Simulation summary

| compound | space group | functional | result |
|---|---|---|---|
| Cu₂FeAlO₄ | P3̄m1 | r²SCAN+U | computed energy gap 1.35 eV |
| Ti₂V₃O₁₀ | Pmn2₁ | r²SCAN+U | bulk modulus 211 GPa |
| GdAgTi₂O₆ | Pmn2₁ | HSE06, on the structure from r²SCAN | optical dielectric constant ε_∞ calculated with HSE06 5.45 |
| Y3InN | Pm-3m | r²SCAN | formation enthalpy -1.18 eV atom⁻¹ |